the elementary step *H₂O₂ → 2 *OH on Rh(111) in the presence of 9.9 preadsorbed CO species per nm² (1.01 nm² cell) was studied in rev-vdW-DF2 (remark: this method missed its lab check on clean surfaces' barriers), where its forward activation barrier from the adsorbed reactant equals 0.15 eV and its reverse barrier referenced to the products adsorbed separately equals 2.31 eV. Within rev-vdW-DF2, the decomposition of CH₃CH(CH₃)OH* into CH₃CH(CH₂)OH* and H* over Ir(111) with MeCp preadsorbed at 1.9 × 10¹⁴ cm⁻² (1.61 nm² cell) (remark: this method missed its lab check on clean surfaces' barriers) is found to have a forward activation barrier from the adsorbed reactant of 0.78 eV. Within rev-vdW-DF2, the dissociation of adsorbed CH₃CH₂I into C₂H₅* and I* on Ru(0001) bearing 1.3 1,5-cyclooctadiene per nm² (1.59 nm² cell, cod: 1,5-cyclooctadiene) (remark: this method missed its lab check on clean surfaces' barriers; further bonds break past the saddle) is found to have a forward activation barrier from the adsorbed reactant of 0.07 eV and a reverse barrier referenced to the products adsorbed separately of 1.64 eV. Within r2SCAN+rVV10//rev-vdW-DF2, the reaction MoCp(CO)2(NO)* → Mo(CO)2(NO)* + (Cp)* on Mo(110) precovered with 11.4 O per nm² (1.75 nm² cell) (remark: the same calculation in rev-vdW-DF2 missed its lab check on clean surfaces' barriers; the layer rearranges into a higher form than its reference, and a lower one may exist; the layer has a lower arrangement that the search missed) is found to have a forward activation barrier from the adsorbed reactant of 3.57 eV. dissociation of adsorbed AlClF₂ into AlClF* and F* on Al-terminated ZrAl₃(110) (D0₂₃ structure) was studied in r2SCAN+rVV10//rev-vdW-DF2 (remark: the same calculation in rev-vdW-DF2 missed its lab check), where its forward activation barrier from the adsorbed reactant equals 0.61 eV and its saddle-point energy with respect to the gaseous reactant equals -1.95 eV. Within RPBE//rev-vdW-DF2, the reaction SiCl₃OC(CH₃)(CHC(CH₃)(O))* ⟶ acac* + SiCl₃* on a NiSi(010) slab terminated by Ni and Si (cell axes ordered b < a < c) (acac: acetylacetonate) (remark: a lower, chelated state may have been missed; the path may rise further; may include a sideways shift of the top layer, which this method favours; only an estimate, as no saddle converged) is found to have a forward activation barrier from the adsorbed reactant of 0.53 eV. the reaction Ru(dmbd)(CO)3* → Ru(dmbd)(CO)2* + CO* on Al-terminated RuAl(100) precovered with 4.3 C2H5 per nm² (1.61 nm² cell, dmbd: 2,3-dimethylbutadiene) was studied in optB88-vdW//rev-vdW-DF2 (remark: the same calculation in rev-vdW-DF2 missed its lab check on clean surfaces' barriers; the saddle has no imaginary mode on a rigid slab), where its forward activation barrier from the adsorbed reactant equals 1.12 eV and its saddle-point energy with respect to the gaseous reactant equals 0.32 eV. the reaction Ni(CH2CHCH2)(Cp)* → Ni(Cp)* + CH2CHCH2* on Si-terminated NiSi2(111) precovered with 2.6 N(CH3)2 per nm² (1.15 nm² cell) was studied in rev-vdW-DF2 (remark: this method missed its lab check on clean surfaces' barriers), where its forward activation barrier from the adsorbed reactant equals 0.34 eV, its saddle-point energy with respect to the gaseous reactant equals -0.93 eV and its change in apparent activation energy relative to the clean surface, both measured from the gas phase equals 0.48 eV.